{"formula": "Cs2SnCl5Br", "sg": "I4mm", "xc": "mBEEF", "electron effective mass [electron masses]": 0.65}
{"formula": "AuBGeS4", "sg": "I-4", "xc": "WC", "remark": "doubtful", "electron effective mass [electron masses]": 0.27}
{"formula": "ordered Si0.5Ge0.5C", "sg": "P3m1", "case": "8 GPa", "xc": "mBJ", "remark": "doubtful: the result may have an error that comes from the set-up or the analysis", "electron effective mass [electron masses]": 0.45}
{"formula": "C6H5FN2", "sg": "P-1", "case": "4 GPa", "xc": "EV93", "remark": "doubtful", "electron effective mass [electron masses]": 5.12}
{"formula": "MgVO3", "sg": "Cmcm", "case": "(010) plane strained biaxially by -3%, remaining dimensions unchanged", "xc": "PBEsol", "remark": "doubtful", "electron effective mass [electron masses]": 2.20}
{"formula": "Rb2CdZnF6", "sg": "Fm-3m", "xc": "r2SCAN", "electron effective mass [electron masses]": 0.45}
{"formula": "CBr4N2S3", "sg": "Pna21", "case": "2 GPa", "xc": "HISS", "electron effective mass [electron masses]": 3.93}
{"formula": "AlB4P5", "sg": "Imm2", "xc": "BEEF-vdW", "remark": "doubtful", "electron effective mass [electron masses]": 0.33}
{"formula": "RbHg2ScTe4", "sg": "I222", "xc": "MGGAC", "electron effective mass [electron masses]": 0.70}
{"formula": "Rb2BaSn2Se4", "sg": "C2/m", "xc": "r2SCAN", "electron effective mass [electron masses]": 0.33}
{"formula": "C28H26Ge2", "sg": "P-1", "xc": "TASK", "electron effective mass [electron masses]": 3.45}
{"formula": "alpha-AgSbS2", "sg": "C2/c", "xc": "r2SCAN", "electron effective mass [electron masses]": 0.60}
{"formula": "Sr3Pb5O8", "sg": "I4mm", "case": "cell parameters taken from Ba3Pb5O8", "xc": "HSE06", "electron effective mass [electron masses]": 0.85}
{"formula": "Rb2GeClBr5", "sg": "I4mm", "case": "+0.8% (001) biaxial strain", "xc": "r2SCAN", "electron effective mass [electron masses]": 0.40}
{"formula": "Ga3Al5PAs7", "sg": "Pm", "xc": "PBEsol", "electron effective mass [electron masses]": 0.13}
{"formula": "ScBiSe3", "sg": "P21/m", "xc": "HSE06", "electron effective mass [electron masses]": 0.67}
{"formula": "CuS2O7", "sg": "P-1", "xc": "GAM", "remark": "doubtful: the gap is so narrow that the bands may be inverted", "electron effective mass [electron masses]": 2.44}
{"formula": "Zr2Pd2InP", "sg": "I-42d", "xc": "PBEsol", "remark": "doubtful", "electron effective mass [electron masses]": 0.48}
{"formula": "ordered ZnS0.5Se0.5", "sg": "Cm", "case": "+0.5% [100] uniaxial strain", "xc": "PBEsol", "electron effective mass [electron masses]": 0.13}
{"formula": "SrW2S6", "sg": "C2/m", "xc": "PBEsol", "electron effective mass [electron masses]": 0.47}
{"formula": "Cs2NaInBr6", "sg": "Fm-3m", "xc": "HSE06", "electron effective mass [electron masses]": 0.34}
{"formula": "C2N2Te2Se", "sg": "Pnma", "case": "at 1 GPa", "xc": "rVV10", "electron effective mass [electron masses]": 0.58}
{"formula": "Ga2Al4P3Sb3", "sg": "P-4m2", "case": "(001) plane strained biaxially by -3.6%, remaining dimensions unchanged", "xc": "PBEsol+D3", "remark": "doubtful: the gap is so narrow that the bands may be inverted", "electron effective mass [electron masses]": 0.26}
{"formula": "ordered InSe0.5S0.5", "sg": "P-6m2", "case": "+1% (0001) biaxial strain", "xc": "r2SCAN+D4", "electron effective mass [electron masses]": 0.14}
{"formula": "Al7P6Sb", "sg": "Cm", "case": "+1.5% [010] uniaxial strain", "xc": "PBEsol", "electron effective mass [electron masses]": 0.33}
{"formula": "Mg2ZrTiO6", "sg": "P4/mmm", "xc": "WC", "electron effective mass [electron masses]": 0.28}
{"formula": "La3NbO7", "sg": "Pnma", "xc": "HISS", "remark": "doubtful", "electron effective mass [electron masses]": 1.67}
{"formula": "half-Heusler TiPtGe", "sg": "F-43m", "case": "ε = +1.5% along [110], all other strain components zero", "xc": "r2SCAN", "remark": "doubtful", "electron effective mass [electron masses]": 0.58}
{"formula": "RbGeCl3", "sg": "Amm2", "xc": "WC", "electron effective mass [electron masses]": 0.23}
{"formula": "BaAg2C2O6", "sg": "P-3", "xc": "rev-vdW-DF2", "electron effective mass [electron masses]": 0.68}
{"formula": "Pb5HgSSe5", "sg": "R3", "xc": "PBEsol", "electron effective mass [electron masses]": 0.46}
{"formula": "Al3Sc2In2N7", "sg": "I4/mmm", "case": "+1.5% (001) biaxial strain", "xc": "PBEsol", "electron effective mass [electron masses]": 0.31}